Calculated properties

r2SCAN+rVV10 gives a rhombohedral Ti2O3(01-12)/HfO2(210) [Pca21] junction a shortest interatomic distance across the interface of 1.96 Å and an interfacial dipole of -0.45 eV.
r2SCAN+rVV10 gives a tetragonal Ta2Si(101)/tetragonal Ba2OTe(001) junction a shortest interatomic distance across the interface of 2.94 Å and an interfacial dipole of 1.56 eV.
r2SCAN+rVV10 gives C2/m CuAl(001) on F-43m ErAuSn(110) a shortest interatomic distance across the interface of 2.48 Å and an interfacial dipole of 0.36 eV.
r2SCAN+rVV10 gives an orthorhombic Ni2Si(101)/rhombohedral RbLaSe2(0001) junction a shortest interatomic distance across the interface of 3.25 Å and an interfacial dipole of 2.44 eV.
r2SCAN+rVV10 gives a cubic Ir(110)/tetragonal SnO2(100) junction a shortest interatomic distance across the interface of 1.95 Å and an interfacial dipole of -1.66 eV.
r2SCAN+rVV10 predicts that P4/mmm PdHg(111) on P4/nmm SnO(001) has a shortest interatomic distance across the interface of 2.51 Å and an interfacial dipole of 0.77 eV.
r2SCAN+rVV10 gives a cubic Pt(110)/trigonal Ge3N4(10-10) junction a shortest interatomic distance across the interface of 1.97 Å and an interfacial dipole of 0.64 eV.
r2SCAN+rVV10 gives a hexagonal Ti2AlN(0001)/tetragonal Ba4As2O(101) junction a shortest interatomic distance across the interface of 2.60 Å and an interfacial dipole of 3.55 eV.
r2SCAN+rVV10 predicts that Pm-3m LaSn3(110) on I4mm Pb2ZrTiO6(100) [perovskite (110)] has a shortest interatomic distance across the interface of 2.21 Å.
r2SCAN+rVV10 gives a W(110) [Pm-3n]/monoclinic ZrS3(001) junction a shortest interatomic distance across the interface of 2.36 Å and an interfacial dipole of 0.09 eV.
r2SCAN+rVV10 gives Fm-3m TaN(100) on P21/c As2S3(010) a shortest interatomic distance across the interface of 2.29 Å and an interfacial dipole of -2.05 eV.
r2SCAN+rVV10 gives a tetragonal Pt2Si(101)/orthorhombic BeSiN2(010) junction a shortest interatomic distance across the interface of 1.78 Å and an interfacial dipole of -0.05 eV.